Simulation summary

Sr2Sc2O5 (No. 12), under 2.5 GPa pressure; B1WC; computed smallest direct gap: 4.913 eV
AlFeB2O6 (No. 148); PBEsol+SOC (remark: not the ground state; doubtful); hole mass (harmonic mean over directions): 2.586 m_e
InAl3AsSb3 (No. 8), under biaxial strain of +3% in the (001) plane; DFT-r2SCAN; computed band gap: 0.51 eV
Cs2Na2OI2 (I4/mmm); DFT (LDA); mean electron effective mass: 0.29 m_e
chalcopyrite CGSe (No. 122), under biaxial strain of +0.5% in the (100) plane; PET-OMat-S (machine-learned potential); energy relative to the unstrained cell: 0.247 meV/atom; mean in-plane stress, positive in tension: 0.357 GPa
La2PtCuC (No. 123), same cell size and shape as La2CoCuC; DFT-r2SCAN; resistivity times mean free path, ρλ (along c): 8.290 10⁻¹⁶ Ω m²
BaCuSn3 (No. 107), under biaxial strain of +0.5% in the (100) plane; DFT-r2SCAN (remark: without LO-TO splitting); highest zone-center phonon frequency: 163 cm-1
Al6PAs5 (P3m1); DFT (LDA) (remark: doubtful: it includes the strain energy of another functional's geometry); formation energy: -0.51 eV/atom
MgCu2GeTe4 (No. 121); DFT-r2SCAN; hole mass (harmonic mean over directions): 0.159 m_e; highest zone-centre vibration of the computed cell: 262.4 cm⁻¹
BaMg2As2 (No. 139), same cell size and shape as BaMg2P2; DFT-r2SCAN; mean distance to the nearest neighbour: 2.797 Å; mean distance from the As site to its 4 nearest neighbours: 2.623 Å
Ga4B3P7 (No. 160); DFT-PBEsol; formation energy: -0.17 eV/atom
SrIn4 (No. 139); DFT-HSE06; formation energy: -0.34 eV/atom
K2H2SSe (No. 6); DFT-r2SCAN; volume: 24.5 Å³/atom
SrZn2F6 (C2/m), -1.2% biaxial strain in the (001) plane; DFT-HSE06; computed smallest direct gap: 7.311 eV
InGa2AsSb2 (No. 156); HISS; computed band gap: 0.00 eV
LuAl (Pm-3m), -1.6% uniaxial strain along [001]; r2SCAN+SOC; volume: 21.1 Å³/atom
BaLu2O4 (No. 63); DFT-HSE06; lattice constant a: 3.367 Å; lattice constant b: 11.11 Å; lattice constant c: 11.29 Å; density: 8.673 g/cm³; mean distance to the nearest neighbour: 2.274 Å; mean distance from Ba to its 6 nearest neighbours: 2.707 Å
SnSiGe2 (No. 26); MACE-MPA-0 (machine-learned potential); lowest optical phonon at the zone centre (negative if imaginary): 56.26 cm⁻¹
Ba2HgAsSb (No. 11); DFT-PBEsol; formation energy: -0.87 eV/atom
Ca3TaN3 (No. 63); PET-OMat-S (machine-learned potential); lowest optical phonon at the zone centre (negative if imaginary): 40.22 cm⁻¹; mean lattice thermal conductivity at 300 K: 5.346 W/(m K); mean lattice thermal conductivity at 300 K with a single isotope of each element: 5.368 W/(m K)
Ga4SnSb2Te (No. 121); PET-OMAD-S (machine-learned potential); elastic constant C44: 31.39 GPa; Poisson's ratio (Hill average): 0.276; longitudinal speed of sound in a polycrystal: 3.752 km/s; transverse speed of sound in a polycrystal: 2.086 km/s; elastic Debye temperature: 225.3 K
Cd2ZnTe3 (P3m1), +1% biaxial strain in the (0001) plane; SCAN; computed smallest direct gap: 0.937 eV
lithium gallium ditelluride (No. 115); DFT-PBEsol (remark: doubtful); mean electron effective mass: 0.12 m_e
Mg2ZnC3N6 (C2/m); DFT-r2SCAN; formation energy: -0.56 eV/atom